compound  symmetry  system  functional  DOS within ~0.2 eV of EF [states/eV per atom]
hexagonal CuCd4As3 (copper cadmium arsenide)  P-6m2, no. 187  P = 2 GPa  SCAN  0.304